Calculated properties

Co1 Nb2 Ni3 (space group R3̄m, no. 166)
functional: MACE-MPA-0 (machine-learned potential)
remark: without LO-TO splitting
ω_max(Γ): 359 cm^-1

C4H11NO2Te (space group Pmn21)
functional: r2SCAN+D3(BJ)
remark: doubtful: it relaxed to a cell whose proportions differ from the given one's by over 8%
formation energy per atom: -0.24 eV atom⁻¹

MnPt2Al (space group Cmmm)
functional: DFT-PBEsol
remark: not the ground state
bulk modulus B: 196 GPa

Ag2 Mn1 Sb2 Se6 (space group C2/c, no. 15)
functional: MACE-MPA-0 (machine-learned potential)
V/N: 24.9 A^3/atom

F2 Fe1 S6 (space group P1̄, no. 2), ferromagnetic
functional: r2SCAN+rVV10
remark: doubtful
hole effective mass (harmonic mean over directions): 2.758 mₑ

Ge1 In1 P1 (space group P6₃mc, no. 186)
functional: DFT-HSE06
theoretical energy gap: 0.00 eV

Pb5 S2 Se2 Te1 (space group R3m, no. 160)
functional: PET-OMat-S (machine-learned potential)
Hill-averaged shear modulus GH: 23.03 GPa
E_VRH: 59.06 GPa
single-crystal elastic constant C11: 74.39 GPa
single-crystal elastic constant C12: 26.08 GPa
single-crystal elastic constant C13: 35.81 GPa
single-crystal elastic constant C33: 62.36 GPa

O3 P2 (space group P2₁/m, no. 11)
functional: HSE06+D3(BJ)
theoretical direct gap Eg,dir: 4.929 eV

Mo8 Nb1 W2 (space group C2/m, no. 12), biaxially strained by -1.2% in the (001) plane
functional: DFT-r2SCAN
lattice constant a: 12.91 angstrom
cell parameter along the b axis: 4.426 angstrom
c lattice constant: 6.953 angstrom
density: 11.79 g/cm³
avg. NN distance rNN: 2.702 angstrom
min. Nb–1NN distance: 2.731 angstrom

HfZrMo4O16 (space group C2), +1% biaxial strain in the (001) plane
functional: DFT-r2SCAN
effective mass of electrons: 1.66 mₑ

Cd5Mg2Te7 (space group R3m), -1.6% uniaxial strain along [0001]
functional: DFT-PBEsol
hole effective mass (harmonic mean over directions): 0.230 mₑ
E(ε) − E(0): 1.313 meV per atom
uniaxial stress (tension positive): -0.749 GPa

hcp Cd (space group P6₃/mmc, no. 194)
functional: DFT-r2SCAN
remark: doubtful: the k-mesh, or the interpolation on it, may be too coarse
lattice constant a: 2.982 angstrom
c lattice constant: 5.693 angstrom
density: 8.515 g/cm³
avg. NN distance rNN: 2.982 angstrom
min. Cd–1NN distance: 2.982 angstrom
maximum distance from Cd to its first-shell neighbors: 3.327 angstrom
lab value: a = 2.979, c = 5.618 Å (distorted hcp, 299 K), density 8.65 g/cm³ (hexagonal, 298 K)